First-principles data

| Formula | System | Functional | Remark | Binding energy of the reactant on the surface before reaction (negative if bound) [eV] | Reaction energy from the separated reactants to the adsorbed products, before desorption [eV] | net reaction energy including product desorption, relative to the separated reactants, for the lowest-energy surface form found [eV] |
|---|---|---|---|---|---|---|
| (100) surface of LiF | ligand transfer F* + SiCl(CH3)3 → Cl* + SiF(CH3)3, which hands Cl to a top Li atom (originally bonded to 5 F), 1.18 nm^2 surface supercell | rev-vdW-DF2//r2SCAN+rVV10 | not checked against measurements | -0.28 | 0.51 | 0.01 |